Formula; Symmetry; Case; Functional; Median group velocity of heat-carrying phonons along the direction of lowest thermal conductivity [km s⁻¹]; Median lifetime of heat-carrying phonons along the direction of lowest thermal conductivity [ps]
6H-CdI2; P3m1; at 300 K; r2SCAN+rVV10; 1.1; 34
monoclinic CrSbS4; C2/m; T = 300 K; r2SCAN+rVV10; 1.5; 87